Relaxed structures from a DFT study of randomly placed Zn atoms on Cu sites in Cu (Fm-3m); 5.8 per 100 lattice sites

They can include metastable forms, forms that only their symmetry keeps from distorting, and reference structures, such as a clean host or a free molecule. Many lattices were held, and may come from another functional. Learned potentials proposed many of the starting structures, and made any amorphous part.

A periodic cell (196 Cu and 12 Zn atoms), relaxed in PBEsol with the lattice free:
208
Lattice="3.5752 -8.913 8.9378 3.5719 -7.134 -10.7276 12.534 5.3604 0.0043" pbc="T T T"
Cu 7.143 -5.359 -8.953
Cu 5.346 -7.134 -8.945
Cu 10.74 -5.348 -8.939
Cu 8.948 -3.567 -8.948
Cu 12.528 -3.574 -8.93
Cu 16.103 -3.561 -8.932
Cu 14.328 -1.782 -8.924
Cu 5.359 -8.914 -7.151
Cu 8.931 -8.905 -7.169
Cu 7.134 -7.124 -7.164
Cu 10.745 -7.131 -7.162
Cu 5.335 -5.365 -7.156
Cu 8.955 -5.35 -7.161
Cu 16.104 -5.342 -7.15
Cu 14.31 -3.57 -7.152
Cu 3.565 -7.145 -7.148
Cu 12.53 -5.354 -7.148
Zn 7.125 -3.609 -7.125
Cu 10.75 -3.575 -7.15
Cu 12.532 -1.781 -7.148
Cu 14.321 0.009 -7.142
Cu 5.36 -10.712 -5.382
Cu 8.929 -10.698 -5.358
Cu 7.15 -8.92 -5.375
Cu 10.734 -8.909 -5.355
Cu 5.356 -7.129 -5.367
Zn 8.939 -7.124 -5.36
Cu 12.526 -7.127 -5.359
Cu 16.106 -7.118 -5.369
Cu 3.575 -5.353 -5.368
Cu 10.75 -5.341 -5.361
Cu 14.315 -5.346 -5.363
Cu 12.533 -3.566 -5.362
Cu 16.097 -3.564 -5.37
Cu 14.316 -1.787 -5.369
Cu 12.529 0.012 -5.367
Cu 7.135 -5.359 -5.344
Cu 5.341 -3.562 -5.347
Cu 8.956 -3.576 -5.347
Cu 7.148 -1.774 -5.346
Cu 10.766 -1.783 -5.342
Cu 8.933 -12.49 -3.58
Cu 7.149 -10.71 -3.583
Cu 10.719 -10.699 -3.564
Cu 14.328 -10.698 -3.572
Zn 5.363 -8.922 -3.576
Cu 8.935 -8.916 -3.568
Cu 12.526 -8.896 -3.565
Cu 16.111 -8.893 -3.587
Cu 3.57 -7.139 -3.573
Cu 7.146 -7.122 -3.555
Cu 10.739 -7.115 -3.569
Cu 14.317 -7.12 -3.575
Cu 17.899 -7.122 -3.584
Cu 5.355 -5.348 -3.569
Cu 8.947 -5.335 -3.558
Cu 12.531 -5.34 -3.574
Cu 16.101 -5.349 -3.576
Cu 3.579 -3.552 -3.569
Cu 7.15 -3.57 -3.578
Cu 10.744 -3.568 -3.567
Cu 14.319 -3.563 -3.578
Cu 5.356 -1.769 -3.578
Cu 8.961 -1.778 -3.582
Cu 12.528 -1.788 -3.566
Cu 7.161 0.021 -3.579
Cu 10.748 0.011 -3.577
Zn 14.315 0.013 -3.572
Cu 12.525 1.809 -3.576
Cu 8.922 -14.27 -1.793
Cu 7.144 -12.485 -1.794
Cu 10.721 -12.494 -1.801
Cu 14.311 -12.491 -1.789
Cu 5.365 -10.709 -1.779
Cu 8.914 -10.7 -1.804
Cu 12.534 -10.694 -1.803
Zn 16.116 -10.689 -1.785
Cu 7.156 -8.912 -1.78
Cu 10.728 -8.889 -1.808
Cu 14.314 -8.899 -1.798
Cu 17.904 -8.896 -1.788
Cu 5.357 -7.124 -1.773
Cu 8.94 -7.119 -1.786
Cu 12.522 -7.11 -1.792
Cu 16.121 -7.119 -1.793
Cu 3.583 -5.351 -1.783
Cu 7.149 -5.338 -1.782
Cu 10.739 -5.342 -1.783
Cu 14.319 -5.329 -1.791
Cu 5.355 -3.564 -1.782
Cu 8.956 -3.565 -1.781
Cu 12.527 -3.562 -1.782
Cu 16.103 -3.561 -1.774
Cu 1.783 -3.543 -1.788
Cu 3.575 -1.772 -1.786
Zn 7.161 -1.774 -1.786
Cu 10.74 -1.778 -1.787
Cu 14.316 -1.796 -1.778
Cu 5.36 0.017 -1.786
Cu 8.969 0.016 -1.789
Cu 12.514 0.009 -1.784
Cu 10.75 1.797 -1.789
Cu 12.531 3.581 -1.788
Cu 7.137 -14.27 -0.001
Cu 8.916 -12.492 -0.012
Cu 7.152 -10.697 0.001
Zn 10.702 -10.674 -0.049
Cu 14.32 -10.69 -0.002
Cu 5.373 -8.914 0
Cu 8.93 -8.894 -0.004
Cu 12.523 -8.901 -0.011
Cu 16.121 -8.902 0.013
Cu 3.579 -7.146 0.005
Cu 7.15 -7.123 -0.005
Cu 10.734 -7.124 -0.001
Zn 14.325 -7.114 0.005
Cu 17.901 -7.121 0.01
Cu 5.361 -5.344 0.005
Cu 8.948 -5.345 0.001
Cu 12.517 -5.332 0.007
Cu 16.12 -5.328 0.007
Cu 3.574 -3.55 -0.003
Cu 7.157 -3.567 0.011
Cu 10.736 -3.561 0.003
Cu 14.314 -3.563 0.012
Cu 1.781 -1.776 0.003
Cu 5.359 -1.767 0.008
Cu 8.964 -1.772 0.008
Cu 12.517 -1.786 0.005
Cu 3.568 0.002 -0.002
Cu 7.167 0.021 0.005
Cu 10.745 0.011 0.004
Zn 14.317 0.009 0.01
Cu 5.368 1.777 0.003
Cu 8.963 1.79 0.001
Cu 12.526 1.802 0.005
Cu 10.752 3.568 0.004
Cu 7.148 -12.477 1.789
Cu 5.371 -10.685 1.786
Cu 8.927 -10.686 1.793
Zn 12.565 -10.67 1.819
Cu 7.154 -8.902 1.787
Cu 10.727 -8.897 1.795
Cu 14.335 -8.893 1.8
Cu 5.362 -7.133 1.785
Cu 8.943 -7.125 1.784
Cu 12.519 -7.122 1.8
Cu 16.127 -7.105 1.805
Cu 3.58 -5.353 1.795
Cu 7.153 -5.359 1.778
Cu 10.737 -5.346 1.789
Cu 14.317 -5.328 1.803
Cu 1.787 -3.556 1.798
Cu 5.346 -3.562 1.768
Cu 8.959 -3.563 1.779
Cu 12.524 -3.559 1.794
Cu 16.112 -3.555 1.794
Cu 3.569 -1.773 1.788
Cu 7.162 -1.764 1.771
Cu 10.745 -1.775 1.793
Cu 14.315 -1.787 1.801
Cu 5.367 0.009 1.784
Cu 8.962 0.011 1.784
Cu 12.523 0.01 1.8
Cu 10.746 1.79 1.793
Zn 7.131 -3.561 3.547
Cu 5.37 -12.465 3.571
Cu 7.148 -10.684 3.575
Cu 5.367 -8.907 3.572
Cu 8.94 -8.902 3.576
Cu 12.532 -8.893 3.591
Cu 3.573 -7.139 3.573
Cu 7.152 -7.127 3.576
Cu 10.734 -7.122 3.579
Cu 14.323 -7.113 3.578
Cu 5.357 -5.36 3.574
Cu 8.952 -5.355 3.571
Cu 12.526 -5.341 3.577
Cu 16.111 -5.328 3.579
Cu 3.579 -3.564 3.57
Cu 10.747 -3.561 3.572
Cu 14.315 -3.556 3.583
Cu 8.96 -1.769 3.569
Cu 12.528 -1.774 3.58
Cu 10.743 0.01 3.58
Cu 14.322 0.006 3.572
Cu 5.364 -10.685 5.36
Cu 7.151 -8.904 5.363
Cu 5.359 -7.135 5.362
Cu 8.941 -7.126 5.365
Cu 12.538 -7.124 5.362
Cu 3.579 -5.352 5.354
Cu 7.148 -5.358 5.372
Cu 10.75 -5.359 5.366
Cu 14.316 -5.334 5.361
Zn 8.973 -3.565 5.391
Cu 12.529 -3.556 5.363
Cu 16.109 -3.553 5.36
Cu 10.751 -1.762 5.367
Cu 14.32 -1.77 5.36
Cu 5.357 -8.913 7.148
Cu 3.571 -7.133 7.143
Cu 12.536 -5.353 7.145
Cu 14.328 -3.554 7.138
Cu 7.146 -7.135 7.152
Cu 10.743 -7.129 7.152
Cu 8.949 -5.364 7.164
Cu 16.101 -3.556 8.938

A periodic cell (196 Cu and 12 Zn atoms), relaxed in PBEsol with the lattice free:
208
Lattice="3.5659 -7.1485 -10.7298 -10.727 3.5669 -7.158 7.1544 10.7257 -3.5711" pbc="T T T"
Cu -0.005 7.139 -21.442
Cu -1.772 3.577 -19.678
Cu 0.004 5.358 -19.665
Cu -5.362 -1.793 -17.873
Cu -3.56 -0.005 -17.873
Cu -1.775 1.775 -17.887
Zn -3.595 3.57 -17.905
Cu 0.011 3.574 -17.889
Cu -1.778 5.37 -17.883
Cu 1.791 5.363 -17.887
Cu 0.008 7.142 -17.894
Cu -5.36 -3.579 -16.099
Cu -7.156 -1.795 -16.094
Cu -3.567 -1.786 -16.095
Cu -5.362 -0.011 -16.089
Cu -1.782 0 -16.092
Cu -3.573 1.774 -16.083
Cu 0.014 1.773 -16.092
Cu 3.545 1.792 -16.104
Zn -1.755 3.574 -16.062
Cu 1.779 3.579 -16.094
Cu 5.341 3.581 -16.099
Cu -3.582 5.366 -16.088
Cu 0.017 5.378 -16.089
Cu 3.567 5.359 -16.095
Cu -1.793 7.137 -16.093
Cu 1.806 7.143 -16.093
Zn 0.004 8.926 -16.096
Cu -3.575 -3.58 -14.315
Zn -0.017 -3.58 -14.309
Cu -5.35 -1.795 -14.319
Cu -1.799 -1.783 -14.306
Cu 1.773 -1.788 -14.308
Cu -7.152 -0.007 -14.316
Cu -3.573 -0.004 -14.302
Cu -0.005 -0.007 -14.304
Cu 3.541 -0.01 -14.307
Cu -5.36 1.777 -14.307
Cu -1.779 1.772 -14.292
Cu 1.778 1.785 -14.3
Zn 5.318 1.789 -14.277
Cu -3.576 3.571 -14.292
Cu 0.019 3.576 -14.284
Cu 3.547 3.589 -14.301
Cu 7.142 3.582 -14.292
Cu -5.359 5.363 -14.309
Cu -1.783 5.372 -14.291
Cu 1.784 5.369 -14.295
Cu 5.348 5.355 -14.3
Cu -3.571 7.147 -14.307
Cu 0.004 7.145 -14.29
Cu 3.572 7.142 -14.295
Cu -1.796 8.931 -14.3
Cu 1.802 8.931 -14.294
Cu -0.015 -5.377 -12.512
Cu -1.807 -3.584 -12.51
Cu 1.765 -3.571 -12.503
Cu -3.573 -1.794 -12.517
Cu -0.018 -1.783 -12.503
Cu 3.542 -1.795 -12.515
Cu -5.349 -0.006 -12.522
Cu -1.791 -0.006 -12.509
Cu 1.761 -0.004 -12.514
Cu 5.339 -0.016 -12.524
Cu -7.142 1.768 -12.526
Cu -3.569 1.784 -12.521
Cu -0.004 1.784 -12.509
Cu 3.539 1.796 -12.5
Cu 7.148 1.803 -12.509
Cu -5.362 3.569 -12.524
Cu -1.784 3.572 -12.517
Cu 1.781 3.579 -12.501
Cu 5.345 3.587 -12.501
Cu 8.934 3.578 -12.511
Cu -3.571 5.357 -12.52
Cu -0.001 5.364 -12.507
Cu 3.565 5.363 -12.504
Cu 7.134 5.359 -12.507
Cu -5.344 7.141 -12.527
Cu 1.787 7.15 -12.507
Cu 5.354 7.14 -12.511
Cu -1.788 7.151 -12.513
Cu -3.574 8.928 -12.519
Cu 0.001 8.935 -12.516
Cu 3.581 8.926 -12.51
Cu -1.796 10.71 -12.516
Cu 1.767 -5.364 -10.711
Cu -0.022 -3.586 -10.724
Cu 3.558 -3.572 -10.704
Cu -1.798 -1.795 -10.725
Cu 1.76 -1.8 -10.712
Cu 5.358 -1.8 -10.704
Cu -7.149 -0.011 -10.734
Cu -3.576 -0.005 -10.731
Cu -0.011 -0.001 -10.717
Zn 3.558 -0.003 -10.715
Cu -8.949 1.769 -10.739
Cu -5.351 1.781 -10.742
Cu -1.793 1.785 -10.73
Cu 1.761 1.795 -10.712
Cu 5.351 1.808 -10.724
Cu -7.14 3.577 -10.74
Cu -3.574 3.572 -10.737
Cu -0.012 3.577 -10.726
Cu 3.561 3.58 -10.717
Cu 7.149 3.579 -10.723
Cu -5.354 5.355 -10.738
Cu -1.792 5.36 -10.734
Cu 1.778 5.365 -10.723
Cu 5.355 5.362 -10.719
Cu 8.93 5.361 -10.734
Cu -3.571 7.142 -10.732
Cu 3.57 7.145 -10.722
Cu 7.142 7.143 -10.729
Cu -0.005 7.15 -10.73
Cu -5.342 8.929 -10.726
Cu -1.791 8.932 -10.73
Cu 1.786 8.932 -10.727
Cu -3.567 10.721 -10.732
Cu 0.001 10.71 -10.726
Cu -1.791 12.508 -10.722
Cu -7.124 8.93 -8.953
Cu 1.769 -3.582 -8.936
Cu -0.019 -1.795 -8.938
Cu 3.568 -1.794 -8.923
Cu -5.352 -0.016 -8.944
Cu -1.8 -0.004 -8.946
Cu 1.766 -0.001 -8.923
Cu 5.365 0.005 -8.916
Zn -7.147 1.781 -8.944
Cu -3.577 1.783 -8.946
Cu -0.017 1.789 -8.938
Cu 3.569 1.798 -8.929
Cu -8.94 3.571 -8.947
Cu -5.345 3.576 -8.945
Cu -1.796 3.573 -8.947
Cu 1.775 3.578 -8.942
Cu 5.362 3.58 -8.937
Cu -7.135 5.349 -8.943
Cu -3.57 5.36 -8.948
Cu -0.013 5.362 -8.948
Cu 3.568 5.359 -8.941
Cu 7.156 5.361 -8.943
Cu -5.352 7.139 -8.949
Cu -1.788 7.145 -8.948
Cu 1.778 7.148 -8.944
Cu 5.361 7.142 -8.943
Cu -3.566 8.931 -8.943
Cu -0.007 8.932 -8.947
Cu 3.572 8.935 -8.946
Cu -1.782 10.721 -8.947
Cu 1.784 10.719 -8.947
Cu 0.004 12.506 -8.948
Cu -1.798 -1.797 -7.158
Cu 1.779 -1.801 -7.164
Cu -3.579 -0.01 -7.162
Cu -0.023 -0.003 -7.164
Cu 3.579 0.001 -7.155
Cu -5.357 1.78 -7.154
Cu -1.797 1.785 -7.162
Cu 1.777 1.798 -7.162
Cu -7.148 3.578 -7.151
Cu -3.576 3.574 -7.159
Cu -0.009 3.575 -7.162
Cu 3.573 3.576 -7.16
Cu -5.354 5.36 -7.158
Cu -1.79 5.36 -7.163
Cu 1.77 5.359 -7.167
Cu 5.375 5.363 -7.164
Cu -3.568 7.144 -7.162
Cu -0.009 7.148 -7.162
Cu 3.573 7.146 -7.176
Cu 7.154 7.149 -7.156
Cu -1.789 8.932 -7.161
Cu 1.772 8.938 -7.168
Cu 5.378 8.933 -7.173
Cu -0.008 10.72 -7.16
Cu 3.573 10.731 -7.168
Cu 1.778 12.499 -7.159
Cu 1.776 -3.571 -5.37
Cu -0.014 -1.801 -5.385
Cu -1.796 -0.006 -5.378
Zn 1.784 -0.002 -5.373
Cu -3.58 1.777 -5.386
Cu -0.02 1.791 -5.375
Cu 3.588 1.801 -5.377
Cu -5.368 3.572 -5.38
Cu -1.793 3.577 -5.384
Cu 1.773 3.568 -5.369
Cu -3.576 5.37 -5.378
Cu -0.012 5.359 -5.375
Zn 3.577 5.364 -5.366
Cu -1.787 7.142 -5.372
Cu 1.763 7.15 -5.377
Cu 5.389 7.15 -5.367
Zn 3.593 8.934 -5.39
Cu 7.157 8.943 -5.36
Cu 5.357 10.717 -5.359
Cu -0.011 -0.013 -3.587
Cu -1.795 1.776 -3.594
Cu 1.79 1.793 -3.581
Cu -0.017 3.577 -3.592
Cu 3.593 3.565 -3.584
Cu 1.774 5.371 -3.584
Cu 3.589 7.152 -3.563
Cu 5.378 8.94 -3.562
Zn -0.029 1.771 -1.784
Zn 1.813 3.604 -1.785

A periodic cell (196 Cu and 12 Zn atoms), relaxed in PBEsol with the lattice free:
208
Lattice="0 7.1203 10.6926 0.0017 -10.6846 7.1311 14.3927 -0.0016 0.0009" pbc="T T T"
Cu 0.003 -1.777 1.782
Cu 3.605 -1.776 1.78
Cu 7.196 -1.775 1.78
Zn 10.786 -1.78 1.783
Cu 1.802 0.003 1.781
Cu 5.401 -0.003 1.784
Cu 8.982 0.008 1.783
Cu 12.601 0.008 1.78
Cu 12.596 -5.344 3.568
Cu 0 -3.567 3.551
Cu 3.601 -3.553 3.552
Cu 7.197 -3.556 3.557
Cu 10.793 -3.567 3.575
Cu 1.809 -1.773 3.55
Cu 5.402 -1.778 3.56
Cu 8.982 -1.778 3.577
Cu 12.593 -1.777 3.564
Cu 0.001 0.013 3.552
Cu 3.604 -0.003 3.56
Cu 7.197 -0.002 3.571
Cu 10.788 0.004 3.581
Cu 1.815 1.767 3.567
Cu 5.4 1.777 3.567
Cu 8.996 1.769 3.585
Cu 12.577 1.765 3.571
Cu 1.795 -7.127 5.332
Cu 5.394 -7.127 5.313
Cu 9.001 -7.124 5.329
Cu 12.596 -7.127 5.341
Cu 0.002 -5.345 5.34
Cu 3.605 -5.344 5.315
Cu 7.195 -5.331 5.328
Cu 10.79 -5.348 5.341
Cu 1.803 -3.571 5.323
Cu 5.405 -3.561 5.326
Cu 8.993 -3.565 5.34
Cu 12.586 -3.57 5.341
Zn 0.005 -1.771 5.34
Cu 3.604 -1.772 5.331
Cu 7.191 -1.786 5.345
Cu 10.791 -1.784 5.348
Cu 1.818 0.01 5.345
Cu 5.398 -0.003 5.337
Cu 12.58 0.006 5.349
Cu 3.609 1.776 5.348
Cu 7.191 1.781 5.347
Cu 8.989 -0.005 5.353
Cu 0.002 1.757 5.366
Cu 10.787 1.778 5.357
Cu 1.817 3.555 5.358
Cu 12.58 3.555 5.37
Cu 0.001 -10.678 7.135
Cu 1.794 -8.914 7.128
Cu 5.398 -8.929 7.126
Cu 9.003 -8.919 7.118
Cu 12.592 -8.907 7.124
Zn 3.601 -7.127 7.126
Zn 7.18 -7.127 7.104
Cu 10.803 -7.127 7.115
Cu 14.389 -7.136 7.114
Cu 1.795 -5.343 7.113
Cu 5.405 -5.332 7.126
Cu 9.004 -5.331 7.119
Cu 12.582 -5.344 7.111
Zn 3.598 -3.559 7.127
Cu 7.197 -3.566 7.125
Cu 10.794 -3.565 7.12
Cu 14.391 -3.555 7.118
Cu 1.806 -1.777 7.13
Cu 5.409 -1.779 7.126
Cu 8.99 -1.799 7.116
Cu 12.581 -1.781 7.135
Cu 3.62 -0.002 7.124
Cu 7.177 -0.001 7.11
Cu 10.796 -0.003 7.12
Cu 14.384 0.007 7.137
Cu 1.813 1.783 7.124
Cu 5.398 1.783 7.127
Cu 8.985 1.793 7.117
Cu 12.587 1.779 7.134
Cu 0.005 3.546 7.123
Cu 3.607 3.557 7.132
Cu 7.19 3.564 7.126
Cu 10.786 3.562 7.134
Cu 0.001 -8.908 8.903
Cu 3.605 -8.916 8.922
Cu 7.19 -8.915 8.924
Cu 10.803 -8.92 8.914
Cu 1.804 -7.132 8.919
Cu 5.398 -7.123 8.935
Zn 9.025 -7.124 8.94
Cu 12.579 -7.134 8.905
Cu 3.6 -5.343 8.937
Cu 7.194 -5.332 8.923
Cu 10.806 -5.331 8.913
Zn 14.392 -5.325 8.894
Cu 1.804 -3.551 8.926
Cu 5.407 -3.569 8.928
Cu 8.996 -3.566 8.913
Cu 12.582 -3.555 8.911
Cu 3.62 -1.779 8.933
Cu 7.184 -1.8 8.915
Cu 10.794 -1.795 8.908
Cu 14.384 -1.792 8.92
Zn 1.805 0 8.918
Cu 5.407 -0.001 8.917
Zn 8.962 -0.005 8.888
Cu 12.6 -0.002 8.907
Cu 3.621 1.786 8.918
Cu 7.179 1.796 8.91
Cu 10.793 1.787 8.903
Cu 14.387 1.79 8.915
Cu 1.818 3.549 8.915
Cu 5.397 3.568 8.915
Cu 8.987 3.561 8.911
Cu 12.583 3.551 8.91
Zn 0.007 5.336 8.905
Cu 3.599 5.339 8.91
Cu 7.192 5.34 8.905
Cu 10.79 5.336 8.909
Zn 14.389 -7.155 10.731
Cu 3.601 -7.131 10.703
Cu 7.193 -7.124 10.712
Cu 10.811 -7.124 10.719
Cu 1.812 -5.338 10.708
Cu 5.4 -5.344 10.701
Cu 9.001 -5.327 10.709
Cu 12.581 -5.335 10.71
Cu 3.604 -3.561 10.708
Cu 7.198 -3.566 10.707
Cu 10.795 -3.56 10.703
Cu 14.392 -3.557 10.716
Cu 1.802 -1.789 10.711
Cu 5.406 -1.785 10.707
Cu 8.984 -1.796 10.709
Cu 12.604 -1.795 10.704
Cu 3.617 0.003 10.714
Cu 7.184 -0.001 10.71
Zn 10.816 -0.001 10.72
Cu 14.384 -0.002 10.705
Cu 1.806 1.789 10.708
Cu 5.402 1.784 10.701
Cu 8.981 1.792 10.702
Cu 12.604 1.791 10.699
Cu 10.79 3.547 10.685
Cu 0.006 3.553 10.706
Cu 3.605 3.562 10.699
Cu 7.191 3.566 10.694
Cu 1.812 5.339 10.705
Cu 5.398 5.344 10.692
Cu 8.982 5.338 10.68
Cu 12.593 5.333 10.693
Cu 3.599 7.117 10.69
Cu 7.197 7.116 10.686
Cu 5.396 -7.122 12.478
Cu 8.996 -7.12 12.48
Cu 0.002 -5.336 12.493
Cu 3.605 -5.345 12.476
Cu 7.196 -5.343 12.479
Cu 10.792 -5.339 12.485
Cu 1.803 -3.564 12.481
Cu 5.399 -3.567 12.48
Cu 8.996 -3.565 12.489
Cu 12.593 -3.564 12.489
Cu 0.002 -1.781 12.482
Cu 3.603 -1.785 12.479
Cu 7.197 -1.788 12.485
Cu 10.795 -1.795 12.497
Cu 1.801 -0.005 12.475
Cu 5.402 -0.005 12.484
Cu 8.986 -0.004 12.491
Cu 12.608 -0.002 12.498
Cu 0.004 1.776 12.479
Cu 3.604 1.782 12.477
Cu 7.194 1.78 12.477
Cu 10.792 1.791 12.489
Cu 1.804 3.562 12.478
Cu 5.401 3.566 12.474
Cu 8.982 3.555 12.476
Cu 12.601 3.551 12.479
Cu 1.818 -5.347 14.25
Cu 3.596 -0.007 14.245
Cu 5.401 1.781 14.247
Cu 5.395 -5.345 14.258
Cu 8.993 -5.348 14.262
Cu 12.585 -5.346 14.255
Cu 0.005 -3.555 14.251
Cu 3.601 -3.568 14.252
Cu 7.195 -3.572 14.255
Cu 10.794 -3.568 14.266
Cu 1.803 -1.787 14.253
Cu 5.398 -1.792 14.252
Cu 8.995 -1.789 14.259
Cu 12.595 -1.787 14.261
Cu 0.005 -0.005 14.26
Cu 7.198 -0.006 14.253
Cu 10.795 -0.004 14.257
Cu 1.801 1.775 14.25
Cu 8.991 1.779 14.255
Cu 1.813 -3.557 16.038
Cu 5.396 -3.571 16.034
Cu 8.995 -3.569 16.034
Cu 12.587 -3.557 16.039
Cu 0.003 -1.784 16.035
Cu 3.603 -1.796 16.022
Cu 7.195 -1.801 16.022
Cu 10.793 -1.782 16.031
Cu 10.795 -3.561 17.809
